Computed values

Crystal  Symmetry  Case  Theory  Remark  Result
C2Hf4OS  C2/m, monoclinic  -  r²SCAN  -  average DOS within approximately ±0.4 eV of the Fermi level 0.242 states/eV per atom
Hf2Sn2S5Se3  Pm  neutral Se vacancy (site 3 of 3), 24-atom cell  r²SCAN  doubtful: the moment doesn't fit the electron count, so bands are partly filled on this k-mesh  total spin magnetic moment of the cell 1.335 μB; largest local magnetic moment (spin contribution) 0.215 μB